DFT results

Cu substituting for Co at the coincidence interface of Si-terminated CoSi2(111) with N-terminated wurtzite AlN(000-1), one solute atom per 1.10 nm², matched at 9:13 surface cells, rotated by 13.9°, AlN strained by 0.7% and 0.7% by r2SCAN meta-GGA (remark: not checked against measurements; an idealized interface, with no sites tried inside the AlN; the conductor would break within itself first; includes a transfer of charge that parted faces wouldn't have) → solute energy on the AlN fracture surface minus that on a substitutional site in bulk CoSi2 0.16 eV